{"formula": "C₁₁H₁₂N₄O₇S", "sg": "P1", "xc": "r²SCAN+rVV10", "m*_DOS (electrons) [m_0]": 7.4, "Nc at 300 K [cm^-3]": 5.1e+20, "energy offset of the second conduction band from the first [eV]": 0.13, "density-of-states mass md* for holes [m_0]": 14, "effective valence band density of states (300 K) [cm^-3]": 1.3e+21, "energy spacing of the two uppermost valence bands [eV]": 0.23}
{"formula": "AgAl₅S₈", "sg": "F4̄3m", "xc": "r²SCAN", "m*_DOS (electrons) [m_0]": 0.28, "Nc at 300 K [cm^-3]": 3.8e+18, "energy offset of the second conduction band from the first [eV]": 0.09, "hole effective mass mh* [m_0]": 1.5, "density-of-states mass md* for holes [m_0]": 7.9, "effective valence band density of states (300 K) [cm^-3]": 5.6e+20}
{"formula": "C₂₈H₂₉ClCuN₃O₄", "sg": "P1", "xc": "r²SCAN+rVV10", "m*_DOS (electrons) [m_0]": 10, "Nc at 300 K [cm^-3]": 8.1e+20, "energy offset of the second conduction band from the first [eV]": 0.09, "density-of-states mass md* for holes [m_0]": 20, "effective valence band density of states (300 K) [cm^-3]": 2.3e+21, "energy spacing of the two uppermost valence bands [eV]": 0.31}
{"formula": "La2CoCrO6", "sg": "P21/c", "xc": "r²SCAN+U", "m*_DOS (electrons) [m_0]": 4.4, "Nc at 300 K [cm^-3]": 2.3e+20, "energy separation to the next conduction band of the same spin [eV]": 0.00, "energy separation to the opposite-spin conduction band minimum [eV]": 0.26, "hole effective mass mh* [m_0]": 4.3, "density-of-states mass md* for holes [m_0]": 2.9}
{"formula": "BePuF5", "sg": "C2/c", "xc": "r²SCAN", "m*_DOS (electrons) [m_0]": 23, "Nc at 300 K [cm^-3]": 2.8e+21, "energy separation to the next conduction band of the same spin [eV]": 0.00, "energy separation to the opposite-spin conduction band minimum [eV]": 1.66, "density-of-states mass md* for holes [m_0]": 31, "effective valence band density of states (300 K) [cm^-3]": 4.3e+21}
{"formula": "Sm₂Te₃", "sg": "Pnma", "xc": "r²SCAN+rVV10", "m*_DOS (electrons) [m_0]": 0.38, "Nc at 300 K [cm^-3]": 5.8e+18, "energy offset of the second conduction band from the first [eV]": 0.65, "hole effective mass mh* [m_0]": 0.59, "density-of-states mass md* for holes [m_0]": 0.71, "effective valence band density of states (300 K) [cm^-3]": 1.5e+19}
{"formula": "HfZr₂Ni₄Sb₄", "sg": "I4̄2m", "xc": "r²SCAN", "m*_DOS (electrons) [m_0]": 2.1, "Nc at 300 K [cm^-3]": 7.6e+19, "energy offset of the second conduction band from the first [eV]": 0.00, "hole effective mass mh* [m_0]": 0.80, "density-of-states mass md* for holes [m_0]": 2.7, "effective valence band density of states (300 K) [cm^-3]": 1.1e+20}
{"formula": "RbNaCdSe₂", "sg": "P3m1", "xc": "r²SCAN+rVV10", "m*_DOS (electrons) [m_0]": 0.19, "Nc at 300 K [cm^-3]": 2.1e+18, "energy offset of the second conduction band from the first [eV]": 2.94, "hole effective mass mh* [m_0]": 2.2, "density-of-states mass md* for holes [m_0]": 4.2, "effective valence band density of states (300 K) [cm^-3]": 2.1e+20}
{"formula": "BaYAgSeS₂", "sg": "Cmcm", "xc": "r²SCAN+rVV10", "m*_DOS (electrons) [m_0]": 0.90, "Nc at 300 K [cm^-3]": 2.1e+19, "energy offset of the second conduction band from the first [eV]": 0.33, "hole effective mass mh* [m_0]": 0.84, "density-of-states mass md* for holes [m_0]": 1.0, "effective valence band density of states (300 K) [cm^-3]": 2.5e+19}
{"formula": "CuNiF₄", "sg": "Cmmm", "xc": "r²SCAN+U", "m*_DOS (electrons) [m_0]": 1.3, "Nc at 300 K [cm^-3]": 3.9e+19, "energy separation to the opposite-spin conduction band minimum [eV]": 2.61, "hole effective mass mh* [m_0]": 4.8, "density-of-states mass md* for holes [m_0]": 7.4, "effective valence band density of states (300 K) [cm^-3]": 5.1e+20}
{"formula": "Rb₂NbI₄Cl₂", "sg": "C2/m", "xc": "r²SCAN+rVV10", "m*_DOS (electrons) [m_0]": 3.9, "Nc at 300 K [cm^-3]": 2e+20, "energy separation to the next conduction band of the same spin [eV]": 0.07, "hole effective mass mh* [m_0]": 6.7, "density-of-states mass md* for holes [m_0]": 8.6, "effective valence band density of states (300 K) [cm^-3]": 6.4e+20}
{"formula": "C8H6Cl4CuN4", "sg": "P21/c", "xc": "r²SCAN+rVV10", "m*_DOS (electrons) [m_0]": 10, "Nc at 300 K [cm^-3]": 8.4e+20, "energy separation to the next conduction band of the same spin [eV]": 0.00, "hole effective mass mh* [m_0]": 5.6, "density-of-states mass md* for holes [m_0]": 6.4, "effective valence band density of states (300 K) [cm^-3]": 4.1e+20}